{"compound": "amorphous In-Ga oxide (In:Ga = 1:2)", "system": "O atom (bonded to 1 In and 2 Ga; 2.72 Å from the defect) at an O vacancy holding two H (charge +2; as one H on metal and a hydroxyl; the missing O was bonded to 3 Ga; nearest metals Ga at 1.8 Å, Ga at 2.3 Å, Ga at 2.7 Å, Ga at 3.0 Å and Ga at 3.0 Å)", "method": "HSE06 on r2SCAN geometries", "remark": "such values missed their lab check; a learned potential made the glass", "¹⁷O NMR quadrupolar coupling parameter C_Q [MHz]": 4.67}
{"compound": "Si0.5Ge0.5(100)(2×1) surface with one chlorine atom bonded to each end of every dimer", "system": "surface Si atom (bonded to Cl, Ge and Si, and to O of the adsorbate; 2.3 Å below the adsorbate-free surface's top heavy atom) beside intact adsorbed O2, coverage 0.82 per nm²", "method": "r2SCAN ΔSCF on r2SCAN+rVV10 geometries", "remark": "one random arrangement of the alloy; at best metastable, as a reacted form is lower; a bond of the surface opens", "Si 2p3/2 core-level binding energy (CLBE, from the surface's pre-adsorption vacuum level, aligned to one measured peak) [eV]": 106.94, "Si 2p3/2 binding energy shift relative to the substrate peak [eV]": 1.63, "initial-state Si 2p3/2 chemical shift referenced to the substrate signal [eV]": 1.13, "final-state contribution to the Si 2p3/2 core-level shift relative to the substrate peak [eV]": 0.50}
{"compound": "beta-Ga2O3", "space_group": "C2/m", "system": "In on Ga's site next to Mg on Ga's site, charge 0, spin 1/2, on the Ga site with 6 O at a mean 2.00 Å and the Ga site with 6 O at a mean 2.00 Å, about C1 symmetry, nucleus: Ga with 6 O at 1.93 to 2.09 Å, 2.09 Å from the atom with the most spin", "method": "PBEsol on HSE06 geometries", "remark": "the isotropic part lacks core polarization", "isotropic hyperfine parameter a(⁶⁹Ga) [MHz]": -39.0, "anisotropic part (A∥ − a_iso)/2 of the ⁶⁹Ga hyperfine interaction [MHz]": 0.34}
{"compound": "α-Al2O3", "system": "complex formed by a vacancy on the O sublattice and Mg on the Al site (VO–MgAl), net spin 0 μB at charge +1 and 1 μB at charge 0", "method": "r2SCAN + one-dimensional multiphonon theory with HSE06 coupling", "remark": "depends on where the coupling is taken; such values missed their lab check badly, and real capture can be far faster", "direct non-radiative multiphonon capture cross-section for holes at 300 K, defect initially in charge state 0 [cm²]": 8.1e-20}
{"compound": "reaction HI* → H* + I* on Al-terminated θ-CuAl2(001) precovered with 6.8 I per nm²", "system": "1.46 nm² cell", "method": "harmonic transition-state theory on r2SCAN+rVV10//rev-vdW-DF2", "remark": "the same calculation in rev-vdW-DF2 missed its lab check on clean surfaces' barriers; the surface itself rearranges; the barrier may be too low, as DFT didn't follow the whole path", "log10 of the forward rate coefficient in s⁻¹ at 200 °C": 5.0, "log10 of the forward rate coefficient in s⁻¹ at 300 °C": 6.2, "log10 of the forward rate coefficient in s⁻¹ at 400 °C": 7.1, "log10 of the reverse rate constant in s⁻¹ at 300 °C, per site at unit coverages": 4.6, "base-10 logarithm of the reaction probability per incident gas molecule at 300 °C, if not blocked by the layer": -6.0}
{"compound": "reaction Ru(C2H5)Cp(CO)* → Ru(C2H5)(Cp)* + CO* on Ru(10-15)", "method": "harmonic transition-state theory on r2SCAN+rVV10//rev-vdW-DF2", "remark": "the same calculation in rev-vdW-DF2 missed its lab check on barriers; an adsorbate's ring lies on the surface, and has nearly left its metal", "log10 of the forward rate coefficient in s⁻¹ at 200 °C": 11.7, "log10 of the forward rate coefficient in s⁻¹ at 300 °C": 11.9, "log10 of the forward rate coefficient in s⁻¹ at 400 °C": 12.1, "log10 of the reverse rate constant in s⁻¹ at 300 °C, per site at unit coverages": 9.9}
{"compound": "Cu", "space_group": "Fm-3m", "system": "substrate-free layer, 1.14 nm thick, parallel to the (110) plane, 9 atomic layers, with 5.5 O atoms/nm² adsorbed in an ordered layer on the top face, 300 K, current along [1-10]", "method": "RPBE on rescaled r2SCAN geometries", "remark": "not checked against measurements", "ballistic conductance per unit width G/W [G₀/nm]": 9.69, "ballistic electrical conductance divided by cross-section area [×10¹⁵ S/m²]": 0.643, "area-normalized ballistic conductance relative to bulk": 0.575, "CRTA conductivity divided by the bulk value at identical τ": 0.387, "ballistic conductance normalized to the clean-film value in the same crystallographic direction": 0.562}
{"compound": "indium phosphide (InP)", "system": "O on the P site (OP), charge +1, Td symmetry, local vibrational mode: the only one, 3-fold degenerate, in a phonon gap", "method": "r2SCAN meta-GGA", "remark": "its lab check passed, but had no case like this", "change in harmonic vibrational frequency upon ¹⁸O labeling of the ¹⁶O atom of the defect [1/cm]": -10.7}
{"compound": "zincblende ZnS", "space_group": "F-43m", "system": "complex formed by a H interstitial and Ag on the Zn site (H(i)–Ag(Zn)), charge 0", "method": "r2SCAN meta-GGA", "S Bader charge (one atom, 2.4 Å from the defect center) [e]": -0.52, "⟨q_Bader⟩ over 3 S atoms at 2.7 Å from the defect centre [e]": -0.90, "⟨q_Bader⟩ over 3 Zn atoms at 3.7 Å from the defect centre [e]": 0.94, "Zn Bader charge (one atom, 3.9 Å from the defect center) [e]": 0.94, "⟨q_Bader⟩ over 3 Zn atoms at 4.1 Å from the defect centre [e]": 0.94, "⟨q_Bader⟩ over 3 S atoms at 4.7 Å from the defect centre [e]": -0.94}
{"compound": "α-quartz SiO2(10-10) with 7.6 vicinal silanols per nm²", "system": "etch step (*O)3SiF + HCl(g) → (*O)2SiClF + *OH (HCl breaking the Si-O back bond), 1.31 nm² cell", "method": "r2SCAN+rVV10", "d(Si–Cl) of the new bond in the product [Å]": 2.01, "d(O–H) of the new bond in the product [Å]": 0.97}
{"compound": "Si–N bond cleavage in Si(OH)3-NHSi(OH)3 (a silicon nitride cluster model) by OH⁻ with N(CH3)4⁺ in aqueous solution", "system": "3 further explicit waters, etchant at 1 mol/L, its parts already together, associative path", "method": "r2SCAN-D4/SMD//B3LYP-D4", "remark": "this method missed its lab check; the change with temperature is unreliable; ωB97M-V's Si-N barriers are far below those from measured etch rates", "log10 of the Eyring rate constant per bond (s⁻¹) at 80 °C and 1 M preassociated etchant": 5.4}
{"compound": "InAs(110) clean surface", "system": "reaction Sb (adatom) + As (top layer) → Sb (top layer) + As (adatom) (an adatom's exchange into the top layer), 1.57 nm² cell", "method": "r2SCAN+rVV10", "remark": "not checked against measurements", "activation barrier [eV]": 0.78, "activation energy of the reverse reaction starting from an intermediate [eV]": 0.54}
{"compound": "2H-WSe2", "system": "complex formed by a H interstitial and Mo on the W site (H(i)–Mo(W)), 2H polytype, at the measured lattice, charge 0, C2v symmetry", "method": "HSE06 hybrid DFT", "mean H–W distance over 2 neighbors of the defect H atom in a 72-site cell with one k-point [Å]": 1.847}
{"compound": "an extra In atom in amorphous WSi2", "system": "relaxed from the largest voids, mean over sites", "method": "r2SCAN meta-GGA", "remark": "this method missed its lab check; a learned potential made the glass; single hops understate the barrier to diffusion", "smallest single-jump activation barrier [eV]": 1.17, "saddle-point solution energy of the lowest-barrier hop vs. bulk In [eV]": 2.42}
{"compound": "β-Si3N4(0001) with NH2 and NH coverages of 6.0 and 6.0 nm⁻²", "system": "etch step (*N)2(*NH)SiF + HF(g) + MeOH(g) → (*N)2SiF2···*NH2 + CH3OH(g) (HF adding across the Si-N back bond (to *NH), with MeOH as the proton's relay), 1.50 nm² cell", "method": "transition-state theory on RPBE//r2SCAN+rVV10", "remark": "r2SCAN+rVV10 missed its lab check on barriers; a higher saddle may lie on the way", "log₁₀ of the surface reaction rate constant k (s⁻¹) from the adsorbed state at 25 °C": -11.1, "log₁₀ of the surface reaction rate constant k (s⁻¹) from the adsorbed state at 250 °C": -1.3, "log₁₀ of the surface reaction rate constant k (s⁻¹) from the adsorbed state at 600 °C": 4.0}
{"compound": "lead at the coincidence-lattice interface between the (001) faces of Mo and TiN", "system": "one solute atom per 0.79 nm², matched at 8:9 surface cells, rotated by 45°, TiN strained by -0.7% and -0.7%", "method": "r2SCAN meta-GGA", "remark": "this method missed its lab check; an idealized interface, with no sites tried inside the TiN", "Rice-Wang embrittlement energy per solute atom, signed negative for embrittlers and positive for cohesion enhancers, solute ending up on the Mo fracture surface [eV]": -2.35, "ΔW_sep (solute on the Mo fracture surface) [J m⁻²]": -0.47}
{"compound": "oxidation of Si(SiH3)(SnH3)(OH)-SiH3 (a cluster analogue of SiGeSn) at its Si-Si linkage by H2O2 in aqueous media", "system": "3 further explicit waters, etchant at 1 mol/L, multistep oxidation", "method": "ωB97M-V/C-PCM//B3LYP-D4", "remark": "this method missed its lab check", "complexation free energy at 25 °C (reactant complex minus separated reactants) [kJ mol⁻¹]": 29.8, "first transition-state free energy with respect to infinitely separated reactants (silicon–oxygen bond formation and hydrogen transfer, 25 °C) [kJ mol⁻¹]": 64.7, "ΔG(separated reactants → intermediate adduct) at 25 °C [kJ mol⁻¹]": 69.4, "Gibbs free energy change from the free reactants to the second transition state (Si–O bond forms as the Si–Si and O–O bonds break, with 2 hydrogen transfers) at 25 °C [kJ mol⁻¹]": 114.2, "free energy of the product complex with respect to the isolated reactants at 25 °C [kJ mol⁻¹]": -498.2}
{"compound": "Si–N bond cleavage by aqueous OH⁻ in the silicon nitride cluster model SiF3-N(SiH3)2", "system": "no further explicit waters, etchant at 1 mol/L, associative path", "method": "r2SCAN-D4/SMD//B3LYP-D4", "remark": "this method missed its lab check; the change with temperature is unreliable; with so few waters the barrier may be far off; ωB97M-V's Si-N barriers are far below those from measured etch rates", "decadic logarithm of the Eyring–Polanyi rate per bond in s⁻¹ at 80 °C with etchant at 1 mol dm⁻³": 0.1}
{"compound": "Al(CH3)–Br bond-breaking step Al(CH3)Br* → Al(CH3)* + Br* on Al-terminated D023-ZrAl3(110)", "method": "rev-vdW-DF2", "remark": "this method puts whole depositions too far uphill", "reaction energy E_rxn, non-interacting separate adsorbates [eV]": -0.09}
{"compound": "gallium nitride (GaN)", "system": "complex formed by a vacancy on the Ga sublattice and S on the N site (VGa–SN), charge +1, spin 3/2, about C3v symmetry, nucleus: N with 3 Ga at 1.93 to 1.94 Å, with the most spin, mean of 3 alike", "method": "HSE06 hybrid DFT", "remark": "the ground state is unsure", "¹⁴N isotropic hyperfine coupling constant [MHz]": 12.2, "dipolar hyperfine coupling T of ¹⁴N (A∥ = A_iso + 2T) [MHz]": 13.0, "¹⁴N NQCC [MHz]": 4.24, "nuclear quadrupole coupling asymmetry η": 0.02, "Voronoi spin population of the atom [electrons]": 0.854, "s-projected spin magnetization within the atom's PAW sphere [electrons]": 0.024}
{"compound": "hydroxylated m-HfO2(-111) surface, 2.3 terminal OH groups and 2.3 bridging OH groups per nm²", "system": "ordered monolayer of the silanetriol C10H7F17O3Si (O-H* + R-Si(OH)3 → O-Si(OH)2R* + H2O, R = 1H,1H,2H,2H-perfluorodecyl), 2.29 molecules per nm², 1 per cell", "method": "rev-vdW-DF2", "remark": "the silanes aren't cross-linked; protons moved, so the layer isn't quite the equation's product; includes a rearrangement of the surface", "number of gauche defects in the tails [per cell]": 0, "avg. no. of bonds to substrate [per molecule]": 3, "bond length between the molecule's anchoring Si atom and the substrate O [Å]": 1.66, "average O–Hf bond length (molecule–surface) [Å]": 2.36}
{"compound": "hydroxylated hexagonal La2O3(0001), with 10.0 OH per nm²", "system": "Si atom (in Cl5Si2; bonded to 3 Cl and Si, and to O of the surface) of the adsorbed product of the step O-H* + Si2Cl6 → O-Si(SiCl3)Cl2* + HCl (SiCl3 = trichlorosilyl), coverage 0.83 per nm²", "method": "PBEsol ΔSCF on r2SCAN+rVV10 geometries", "remark": "its lab check passed, but had no case like this; one of several forms of this termination; the surface is metastable, as it has a lower form; the product may have lower forms; a little less sure, as it converged slowly", "Si 2p3/2 core-level binding energy (CLBE, from the surface's pre-adsorption vacuum level, aligned to one measured peak) [eV]": 105.94}
{"compound": "wurtzite-type GaN with magnesium substituted on 4.17% and germanium on 4.17% of the cation sites", "system": "stress-free, one quasi-random Ga44Mg2Ge2N48 cell, lowest unconstrained path found for polarization reversal in 48 formula units", "method": "HSE06 on r2SCAN+rVV10 geometries", "computed band gap (at the transition state) [eV]": 3.11}
{"compound": "the gas-phase dissociative ionization e⁻ + Te(NEtMe)2 → Te(NEtMe) + NEtMe⁺ (rearranged) + 2 e⁻", "method": "PBE0-D3(BJ)//ωB97X-D3(BJ)", "remark": "not checked against measurements", "thermochemical threshold at 0 K [eV]": 6.90}
{"compound": "the aqueous oxidation of the Si-C bond of Si(OSiH3)2(OH)-CH3 (a cluster model of a low-k organosilicate) by H2O2 with F⁻", "system": "3 further explicit waters, etchant at 1 mol/L, its parts already together, multistep oxidation", "method": "r2SCAN-D4/SMD//B3LYP-D4", "remark": "this method missed its lab check", "Gibbs free energy of activation ΔG‡ at 25 °C for the greatest climb from the reactants or any previously reached minimum [kJ mol⁻¹]": 106.9, "log10 of the Eyring rate constant per bond (s⁻¹) at 25 °C and 1 M preassociated etchant": -5.9}
{"compound": "amorphous In-Ga oxide (In:Ga = 1:5)", "system": "Ga atom (bonded to 5 O at 1.84 to 1.92 Å), defect-free, quenched sample 7", "method": "LAK on r2SCAN geometries", "remark": "such values missed their lab check; a learned potential made the glass", "C_Q (e²qQ/h) of ⁷¹Ga [MHz]": 16.8}
{"compound": "the reaction CO* → C* + O* on Si-terminated TaSi2(10-12) precovered with 5.9 O per nm²", "system": "1.53 nm² cell", "method": "harmonic transition-state theory on rev-vdW-DF2", "remark": "this method missed its lab check on clean surfaces' barriers; the barrier may be too high, as the path starts above the reactants' lowest state; the surface itself rearranges; any barrier to entering the layer is left out", "base-10 logarithm of the reaction probability per incident gas molecule at 300 °C, if not blocked by the layer": -3.1}
{"compound": "tetragonal polymorph of HfO2 (P42/nmc) with 3.12% of its cation sites taken by Y and 3.12% by P", "system": "stress-free, one quasi-random Hf30YPO64 cell", "method": "r2SCAN+rVV10", "remark": "the tetragonal cell is distorted, and is tetragonal only on average", "mass density [g/cm³]": 10.171}
{"compound": "HfSiO4", "space_group": "I4_1/amd", "system": "vanadium on the Hf site, net spin 1 μB at charge 0 and 2 μB at charge -1", "method": "HSE06 hybrid DFT", "(0/-) thermodynamic transition level above the valence band edge [eV]": 2.52, "(0/-) thermodynamic transition level below the conduction band edge [eV]": 4.72}
{"compound": "second transition state in the aqueous oxidation of the Ga-As bond of Ga(OH)2(H2O)-AsH2 (a cluster model of GaAs) by H2O2 with H3O⁺", "system": "3 further explicit waters, etchant at 1 mol/L, its parts already together, multistep oxidation; at this point: Ga-O forms, As-O forms, Ga-As breaks, O-O breaks and 2 H transfers", "method": "ωB97M-V/SMD//B3LYP-D4", "remark": "probably too high, as this functional overestimates saddles with a long O-O bond", "Wiberg bond index of the Ga–As bond to the leaving group": 0.78, "intrinsic atomic orbital (IAO) charge on the Ga center [e]": 1.09, "IAO partial charge of the leaving arsenic atom [e]": -0.04, "Wiberg index for the partially formed Ga-O bond": 0.30}
{"compound": "O2 on an otherwise clean Ag(111) surface", "system": "coverage 0.87 per nm², intact", "method": "RPBE", "remark": "the same calculation in r2SCAN+rVV10 missed its lab check", "adsorption energy E_ads (negative = exothermic) [eV]": -0.02}
{"compound": "h-BN", "space_group": "P63/mmc", "system": "C on B's site next to C on B's site, at the measured lattice, charge +1, spin 1/2, about C2v symmetry, nucleus: B with 3 N at 1.43 to 1.46 Å, 2.46 Å from the atom with the most spin", "method": "HSE06 hybrid DFT", "boron-11 quadrupole coupling constant (QCC) [MHz]": 3.59, "nuclear quadrupole coupling asymmetry η": 0.27, "Voronoi spin population of the atom [electrons]": 0.003, "s-projected spin magnetization within the atom's PAW sphere [electrons]": -0.001, "site-projected net spin of p character (PAW sphere) [electrons]": -0.003}